Calculated properties

a-In-Ga-O (cation ratio In:Ga = 1:1), In atom (with a share of the trapped electrons; neighbours O at 2.08, 2.09, 2.16 and 2.20 Å; nearest metal In at 2.93 Å; 2.3 Å from the defect) at an O vacancy (charge 0; the missing O was bonded to 2 In and 1 Ga; nearest metals In at 1.8 Å, In at 2.3 Å, Ga at 3.0 Å, Ga at 3.1 Å and Ga at 3.3 Å) by DFT-r2SCAN (remark: not checked against measurements; a learned potential made the glass; with the core hole its sign may differ) -> In 1s binding energy shift in the initial-state approximation, relative to the In mean in the pristine film 0.40 eV, initial-state In 1s core-level binding energy shift relative to the same atom in the defect-free structure 0.04 eV
pristine Ru(0001), reaction MoO2Cl2 → MoO2Cl* + Cl* at a full inhibitor layer of acetic acid (bound by AcOH → C2H3O2* + ½ H2; 7.6 per nm²), A = 1.57 nm², P = 10 Pa by transition-state theory on rev-vdW-DF2//r2SCAN+rVV10 (remark: not checked against measurements; the inhibitors move aside, over an unknown barrier; with estimated vibrations) -> log10 k$_{r}$ (reverse reaction, k$_{r}$ in s⁻¹) at 400 °C 7.8
amorphous HfO$_{2}$ film surface with an areal OH density of 6.7/nm², reaction O-H* + Hf(MeCp)2Me(OMe) → O-Hf(MeCp)2Me* + MeOH (Hf(MeCp)2Me(OMe) = methoxo(methyl)bis(methylcyclopentadienyl)hafnium) at a full inhibitor layer of butylphosphonic acid (bound by BuPO3H2 + OH* → PC4H10O3* + H2O; 3.3 per nm²), less one molecule per cell,, A = 1.19 nm², P = 10 Pa by transition-state theory on optB88-vdW//r2SCAN+rVV10 (remark: not checked against measurements; from a constrained structure, not a true saddle; one patch of a glass that a learned potential made; with estimated vibrations) -> lg(k/s⁻¹) for the reaction starting from the adsorbed state, 250 °C 1.5
amorphous InGaZnO$_{4}$ (a-InGaZnO$_{4}$), O atom (neighbours Zn at 1.96 Å (which has 4 O), Ga at 2.03 Å (5 O), In at 2.13 Å (5 O), In at 2.29 Å (6 O); 2.71 Å from the defect) at an O vacancy (charge +2; the missing O was bonded to 1 In, 1 Ga and 2 Zn; nearest metals Zn at 2.2 Å, Zn at 2.4 Å, In at 2.4 Å, Ga at 3.0 Å and In at 3.6 Å) by r2SCAN with a full core hole (remark: such values missed their lab check; a learned potential made the glass; includes a lasting rearrangement of the glass) -> O K-edge absorption onset shift relative to the same atom without the defect 0.23 eV, shift in the center of gravity of the O K-edge absorption relative to the same atom without the defect 0.26 eV
gaseous HfHF3, name: trifluorohydridohafnium by r2SCAN-D4//ωB97X-D3(BJ) (remark: not checked against measurements) -> vertical ionization energy 11.80 eV, adiabatic IE 10.92 eV, adiabatic electron affinity 0.28 eV, vertical detachment energy (VDE) of the anion 1.71 eV
gas-phase ion-pair formation e⁻ + SnMe2(OH) → SnMe2⁺ + OH⁻ + e⁻ by PBE0-D3(BJ)//ωB97X-D3(BJ) (remark: not checked against measurements) -> thermochemical reaction threshold ΔE(0 K) 8.79 eV
MgNi2Sn (Fm-3m), (110) top surface, current along [1-10], single crystal with fully diffuse surfaces by r2SCAN + a Boltzmann size-effect model (remark: not checked against measurements; its bulk resistivity comes from a calculation that missed its lab check) -> electrical resistivity at T = 295 K for a square cross-section interconnect line with 5 nm width 27.0 μΩ·cm, electrical resistivity at T = 295 K for a square cross-section interconnect line with 10 nm width 18.0 μΩ·cm, electrical resistivity at T = 295 K for a square cross-section interconnect line with 20 nm width 13.3 μΩ·cm
porous carbon-doped oxide (SiCOH) with a methyl-to-silicon ratio of 2:3 (Si$_{27}$C$_{18}$O$_{45}$H$_{54}$ supercell), one Kr atom, bottleneck geometry for a single cell: centre to nearest atom of the empty glass 3.04 Å, shortest guest–glass separation Kr···H 3.08 Å by r2SCAN on r2SCAN+rVV10 geometries (remark: not checked against measurements; the glass is a bond-switching model; what the saddle joins is unconfirmed; a lower path may be missing; the top is approximate, as no saddle converged) -> activation energy for permeation, from the gas phase to the top of the easiest path through the glass -0.02 eV, overall diffusion barrier along the optimal minimum-energy path (MEP) through the glass, referenced to the lowest-energy site 0.05 eV